monoclinic Cr3Te4, neutral missing Te atom (v_Te), Te-rich chemical potentials, position 4i, (x, y, z) = (0.12, 0, 0.45) / r2SCAN+rVV10 / ΔE_f: 2.25 eV